First-principles data

According to band alignment in G0W0 (on r²SCAN's bands), PbHf₃Si₄O₁₆ (100) [P4̄m2] has an IP (G0W0) of 9.68 eV and an EA (G0W0, most stable surface) of 5.45 eV.

At the DFT (r2SCAN) level, Rh2InSi [Pmmn] shows a calculated density of 8.81 g cm⁻³, a decomposition energy ΔEd (compound minus competing phases) of 17 meV/atom, a cohesive energy of the solid of 5.17 eV atom⁻¹ and a total density of states (TDOS) at EF of 0.30 per eV per atom.

At the hybrid DFT (HSE06) level, double perovskite Cs₂NaHoCl₆ (remark: 4f levels left out) shows a calculated bandgap of 6.64 eV.

According to DFT (r2SCAN), PbLaSnF₇ [P1] (no spin) has a calculated density of 6.07 g cm⁻³.